rev-vdW-DF2 predicts that a copper substitutional on zinc in Li2ZnGe in F-43m, #216 (site fraction 1/8) (remark: doubtful: it includes the strain energy of another functional's geometry) has a substitution energy of -0.40 eV.
RPBE gives a hafnium substitutional on yttrium in YScIn2N4 in Pmmm, #47 (site fraction 1/4) (remark: doubtful: it includes the strain energy of another functional's geometry) a substitution energy of -0.07 eV.
MACE-MPA-0 (machine-learned potential) predicts that N substituting for C in alpha-Ta2C in P-3m1 (1 in 9) has a substitution energy of -0.46 eV.
DFT (r2SCAN) predicts that Ir substituting for Co in MnFe6Co in P4/mmm (1 in 4) (remark: doubtful: it includes the strain energy of another functional's geometry) has a substitution energy of -0.19 eV.
PBE+D3 predicts that N substituting for O in CdO in Fm-3m (1 in 16) (remark: doubtful) has a substitution energy of 4.25 eV.
DFT (LDA) predicts that Sr substituting for Cs in CsCd4As3 in P4/mmm (1 in 4) has a substitution energy of -0.09 eV.
DFT (PBEsol) predicts that Si substituting for C in Ge7C in P-43m (1 in 4) has a substitution energy of -2.62 eV.
PET-OMat-S (machine-learned potential) gives a manganese substitutional on iridium in IrPt3Si4 in Pm, #6 (site fraction 1/4) a substitution energy of 0.77 eV.
vdW-DF-cx gives a sodium substitutional on lithium in rock-salt lithium hydride (site fraction 1/27) a substitution energy of 0.82 eV.
PET-OMat-S (machine-learned potential) predicts that a gallium substitutional on aluminum (next to 1 As and 3 P) in ordered AlP0.5As0.5 in Cm, #8 (in-plane biaxial strain of -3.6%, (11-20) orientation (pseudocubic {110}), 1-in-18 substitution) has a substitution energy of 0.41 eV.
PET-OMat-S (machine-learned potential) gives an indium substitutional on zinc (site 5 of 7) in Zn7S4Se2Te in R3m, #160 (site fraction 1/21) a substitution energy of 1.10 eV.
RPBE predicts that a silicon substitutional on nitrogen (site 1 of 3) in Al4N3P in Pm, #6 (+1.5% biaxial strain in the (001) plane (indexed on the ordered cell), 1 in 12) (remark: doubtful: it includes the strain energy of another functional's geometry) has a substitution energy of 4.38 eV.
PET-OMat-S (machine-learned potential) predicts that an antimony substitutional on magnesium in rutile magnesium fluoride in P42/mnm, #136 (+1.5% biaxial strain in the (001) plane, 1/8 doping) has a substitution energy of 7.06 eV.
DFT (LDA) predicts that an antimony substitutional on silicon in Sn3Ge2Si in P3m1, #156 (site fraction 1/4) (remark: doubtful: it includes the strain energy of another functional's geometry) has a substitution energy of 0.29 eV.
PBE+D3(BJ) gives P substituting for Se (site 1 of 2) in Mo2SSe2Te in P3m1 (1 in 8) a substitution energy of 1.12 eV.
PET-MAD-S 1.6 (machine-learned potential) gives a cadmium substitutional on aluminum in SrAl2Si2 in P-3m1, #164 (site fraction 1/12) a substitution energy of 0.55 eV.
PET-MAD-S 1.6 (machine-learned potential) gives a fluorine substitutional on sulfur in NbWS2Se2 in P-6m2, #187 (site fraction 1/8) (remark: doubtful: it includes the strain energy of another functional's geometry) a substitution energy of -2.38 eV.
DFT (PBE) predicts that Br substituting for S (site 5 of 6) in W3MoS6Se2 in Pm (1 in 12) (remark: doubtful: it includes the strain energy of another functional's geometry) has a substitution energy of 1.61 eV.
PBE+D3(BJ) predicts that a chlorine substitutional on bromine in Cu2SeBr in R3m, #160 (site fraction 1/7) (remark: doubtful: it includes the strain energy of another functional's geometry) has a substitution energy of -0.11 eV.
DFT (r2SCAN) predicts that Fe substituting for Pt (site 2 of 3) in Pt3PdSi4 in Pm (1 in 12) (remark: doubtful: it includes the strain energy of another functional's geometry) has a substitution energy of 0.66 eV.
PET-MAD-S 1.6 (machine-learned potential) gives Sc substituting for Ta in TaMoCo6 in P4/mmm (1 in 4) a substitution energy of 0.48 eV.
DFT (r2SCAN) predicts that a lead substitutional on indium in InGaAsBi in R3m, #160 (site fraction 1/7) has a substitution energy of 1.07 eV.
DFT (PBE) gives an antimony substitutional on germanium (next to 2 Si and 2 Sn) in SnSi2Ge3 in Cm, #8 (+2.4% biaxial strain in the (001) plane, 1/15 doping) (remark: doubtful) a substitution energy of 0.55 eV.
DFT (PBEsol) gives an aluminum substitutional on germanium in a sheet of GeTiO3 (site fraction 1/6) a substitution energy of -2.14 eV.